Calculated properties

Q: What does r2SCAN+U give for Rb₃PuF₇ [Cm, No. 8]?
A: The average QTAIM atomic volume of Rb is 26.1 Å³, the average QTAIM atomic volume of Pu is 16.1 Å³ and the average QTAIM atomic volume of F is 17.1 Å³.